Simulation summary

## magnesium- and tungsten-codoped wurtzite AlN, with 6.25% and 2.08% of cation sites occupied, respectively, zero external stress, random alloy modelled by one Al44Mg3WN48 SQS
DFT-HSE06 results
remark: the same calculation in r2SCAN+rVV10 missed its lab check
thickness coupling coefficient kt²: 8.6 %